r²SCAN run on rhombohedral Ga2 Sn3 (space group R3̄c) finished: 4s-projected local density of states at the Fermi level per eV per gallium atom = 0.12, 4p-projected local density of states at the Fermi level per eV per gallium atom = 0.30, 5s-projected local density of states at the Fermi level per eV per tin atom = 0.095, 5p-projected local density of states at the Fermi level per eV per tin atom = 0.50
r²SCAN run on monoclinic Co1 Ni2 (space group C2/m) finished: 3d-projected local density of states at the Fermi level per eV per cobalt atom = 0.82, 3d-projected local density of states at the Fermi level per eV per nickel atom = 0.88
r²SCAN run on hexagonal Cu3 S1 Se1 (space group P6₃mc) finished: 3d-projected local density of states at the Fermi level per eV per copper atom = 0.45, 4p-projected local density of states at the Fermi level per eV per selenium atom = 0.67, 3p-projected local density of states at the Fermi level per eV per sulfur atom = 0.69
r²SCAN run on LaNbSn (space group P4/nmm) finished: 5d-projected local density of states at the Fermi level per eV per lanthanum atom = 0.43, 4f-projected local density of states at the Fermi level per eV per lanthanum atom = 0.045, 4d-projected local density of states at the Fermi level per eV per niobium atom = 0.58, 5s-projected local density of states at the Fermi level per eV per tin atom = 0.004, 5p-projected local density of states at the Fermi level per eV per tin atom = 0.18